[hybrid DFT (HSE06)] AgZnScF6(0001) surface (P-31c, no. 163), half a layer of Ag termination above 3 F, from the bulk band edges: CBM depth below vacuum = 2.86 eV
[DFT (r2SCAN)] Mg6MnS8(110) surface (Fm-3m, no. 225), half a layer of S termination above half a layer of Mg, half a layer of S and Mg2MnS4, from the bulk band edges: CBM depth below vacuum = 4.87 eV
[hybrid DFT (HSE06)] LiCa2InGe2(100) surface (Pnma, no. 62), Li (out of LiCa) termination above Ca (out of LiCa) and CaIn, from the bulk band edges: CBM depth below vacuum = 2.09 eV
[hybrid DFT (HSE06)] CdZn2Se3 (Cc), (33-1) surface, ending in CdZn2Se3 over CdZn2Se3, from the bulk band edges: CBM depth below vacuum = 4.16 eV
[hybrid DFT (HSE06)] MgHgSe2(11-20) surface (P3m1, no. 156), MgHgSe2 termination above MgHgSe2, from the bulk band edges: CBM depth below vacuum = 4.82 eV
[r2SCAN+rVV10] K3CeP2S8(100) surface (P2_1/c, no. 14), P termination above 2 S, from the bulk band edges: CBM depth below vacuum = 3.78 eV
[hybrid DFT (HSE06)] Sr2CaIrO6 (P21/c), (10-1) surface, ending in O over O and O, from the bulk band edges: CBM depth below vacuum = 4.63 eV
[hybrid DFT (HSE06)] cristobalite-type BPO4(100) surface (I-4, no. 82), half a layer of O termination above O, from the bulk band edges: CBM depth below vacuum = 2.19 eV
[DFT (r2SCAN)] BaUSi2O8(010) surface (Cmcm, no. 63), O termination above Ba, from the bulk band edges: CBM depth below vacuum = 4.10 eV
[r2SCAN+rVV10] C24H22Na2O12P4(010) surface (P-1, no. 2), O termination above H, H, C (out of CO) and O, from the bulk band edges: CBM depth below vacuum = 3.61 eV
[DFT (r2SCAN)] Sr2Ca(PO4)2(0001) surface (R-3m, no. 166), Sr termination above 3 O, from the bulk band edges: CBM depth below vacuum = -2.08 eV
[hybrid DFT (HSE06)] ZrMo2O8 (P-31c), (0001) surface, ending in 3 O over 3 Mo, from the bulk band edges: CBM depth below vacuum = 5.38 eV
[hybrid DFT (HSE06)] BaAg6F12(10-11) surface (R-3m, no. 166), half a layer of BaF2 termination above F, from the bulk band edges: CBM depth below vacuum = 5.93 eV
[r2SCAN+rVV10] Ca5Sb2As2 (Cmce), (110) surface, ending in half a plane of Ca over Ca and Sb, from the bulk band edges: CBM depth below vacuum = 3.07 eV
[DFT (r2SCAN)] stannite CuZn2GaSe4(110) surface, CuGaSe2 termination above Zn2Se2, from the bulk band edges: CBM depth below vacuum = 4.25 eV
[DFT (r2SCAN)] Cu2CdSiTe2S2(110) surface (C2, no. 5), half a layer of Cd termination above Te, from the bulk band edges: CBM depth below vacuum = 3.68 eV
[DFT (r2SCAN)] weberite-type La3TaO7(110) surface, half a layer of O termination above 2 O and La, from the bulk band edges: CBM depth below vacuum = 1.66 eV
[r2SCAN+rVV10] K2PdCl4(111) surface (P4/mmm, no. 123), Cl termination above K2PdCl2, from the bulk band edges: CBM depth below vacuum = 4.65 eV
[hybrid DFT (HSE06)] Ge3Si(100) surface (P-4m2, no. 115), 2 Ge termination above GeSi, from the bulk band edges: CBM depth below vacuum = 3.98 eV
[hybrid DFT (HSE06)] scheelite-type ScVO4(001) surface (I4_1/a, no. 88), 2 O termination above ScV, from the bulk band edges: CBM depth below vacuum = 4.82 eV
[hybrid DFT (HSE06)] Ca2HfSnN4(111) surface (P2/m, no. 10), 2 N termination above Ca2HfSn, from the bulk band edges: CBM depth below vacuum = 1.90 eV
[r2SCAN+U] RbMnCl3·2H2O(011) surface (P-1, no. 2), Rb termination above Cl, from the bulk band edges: CBM depth below vacuum = 1.60 eV
[hybrid DFT (HSE06)] LuBiO3(11-1) surface (C2/c, no. 15), O termination above BiO2, from the bulk band edges: CBM depth below vacuum = 3.14 eV
[hybrid DFT (HSE06)] CsOH·3H2O(100) surface (P2_1/c, no. 14), 2 H termination above 2 O, from the bulk band edges: CBM depth below vacuum = 0.53 eV
[hybrid DFT (HSE06)] SrTi(PO4)2(001) surface (C2/m, no. 12), half a layer of Sr termination above O, from the bulk band edges: CBM depth below vacuum = 1.20 eV
[hybrid DFT (HSE06)] barite-type BaBeF4(001) surface, F termination above F and Ba, from the bulk band edges: CBM depth below vacuum = -0.08 eV
[hybrid DFT (HSE06)] CsSrF3(210) surface (Pm-3m, no. 221), CsF termination above SrF2, from the bulk band edges: CBM depth below vacuum = -0.50 eV
[hybrid DFT (HSE06)] Ba5P4(001) surface (Pnma, no. 62), 2 Ba termination above 2 Ba and P, from the bulk band edges: CBM depth below vacuum = 0.58 eV
[hybrid DFT (HSE06)] Rb2PtS2(011) surface (Immm, no. 71), Rb termination above S, from the bulk band edges: CBM depth below vacuum = 0.87 eV
[DFT (r2SCAN)] ZnGa2GeN4(110) surface (I-42m, no. 121), N termination above 2 Ga, from the bulk band edges: CBM depth below vacuum = 4.06 eV
[hybrid DFT (HSE06)] Al4GeO8(71-1) surface (C2/m, no. 12), Al4GeO8 termination above Al4GeO8, from the bulk band edges: CBM depth below vacuum = 3.43 eV
[hybrid DFT (HSE06)] AlZrSbO6(100) surface (P4_2nm, no. 102), 3 O termination above AlZrSb, from the bulk band edges: CBM depth below vacuum = 4.57 eV